Computed values

We ran GGA-PBEsol on MgBeSe2 (Cm, No. 8) and found that its formation energy is -1.0 eV per atom.
When NiSbTe (P213, No. 198) is calculated with r²SCAN, the formation energy is -0.2 eV per atom.
We ran GGA-PBEsol on Re4CrSi3 (I4/mcm, No. 140) and found that its formation energy is -0.2 eV per atom.
We ran LDA on Cs5F4Cl (C2/m, No. 12) (remark: doubtful: it includes the strain energy of another functional's geometry) and found that its formation energy is -2.6 eV per atom.
When Cs2Cu2Cd2Se3S (Cm) is calculated with vdW-DF2, the formation energy is -0.8 eV per atom.
We ran GGA-PBEsol on Ca4FeO5 (I4/m, No. 87) and found that its formation energy is -2.5 eV per atom.
When Zr2Ta2NbFe (C2/m) is calculated with MACE-MPA-0 (machine-learned potential), the formation energy is 0.0 eV per atom.
We ran MS1 on Pb4Cd2S3Se3 (C2/m) (remark: doubtful: it includes the strain energy of another functional's geometry) and found that its formation energy is -0.5 eV per atom.
We ran r2SCAN+SOC on PtAg5 (P-62m, No. 189) (remark: doubtful: it includes the strain energy of another functional's geometry) and found that its formation energy is 0.0 eV per atom.
When Ba2LaRuS2O4 (I4/mmm, No. 139) is calculated with r²SCAN (remark: not the ground state), the formation energy is -2.2 eV per atom.
When YbAl2Si2 (P-3m1, No. 164) is calculated with HSE (remark: doubtful: it includes the strain energy of another functional's geometry), the formation energy is -0.3 eV per atom.
When V8Pt (I4/mmm, No. 139) is calculated with optB88-vdW (remark: doubtful: it includes the strain energy of another functional's geometry), the formation energy is -0.2 eV per atom.
When Sc6MnGa5 (Immm) is calculated with HSE (remark: doubtful: it includes the strain energy of another functional's geometry), the formation energy is -0.5 eV per atom.
We ran PET-MAD-S 1.6 (machine-learned potential) on CaY8 (I4/mmm, No. 139) and found that its formation energy is 0.1 eV per atom.
When Y2Cu2Ga (Immm, No. 71) is calculated with r2SCAN+SOC (remark: doubtful: it includes the strain energy of another functional's geometry), the formation energy is -0.4 eV per atom.
When ordered Ba0.5Sr0.5Au2 (P6/mmm, No. 191) is calculated with r²SCAN, the formation energy is -0.8 eV per atom.
When VMoP2 (P-3m1, No. 164) is calculated with GGA-PBEsol, the formation energy is -0.8 eV per atom.
We ran LDA on ZrCu2Si2 (I4/mmm) (remark: doubtful: it includes the strain energy of another functional's geometry) and found that its formation energy is -0.5 eV per atom.
We ran SevenNet-l3i5 (machine-learned potential) on ZnGaNS (Pmc21, No. 26) and found that its formation energy is -0.5 eV per atom.
We ran HSE on AlGa3O4 (C2) and found that its formation energy is -1.9 eV per atom.
When ordered Sc2In0.5Al0.5 (P-6m2, No. 187) is calculated with GGA-PBEsol, the formation energy is -0.4 eV per atom.
When Ti2Si (I4/mcm, No. 140) is calculated with mBEEF, the formation energy is -0.7 eV per atom.
We ran GGA-PBEsol on ordered LaAl0.25Ga0.75O3 (P-1, No. 2) and found that its formation energy is -2.9 eV per atom.
We ran TM on KAs2 (C2/m, No. 12) (remark: doubtful: it includes the strain energy of another functional's geometry) and found that its formation energy is -0.4 eV per atom. Measurements on KAs2 (phase not stated) find a formation enthalpy of -127.2 kJ/mol (298 K).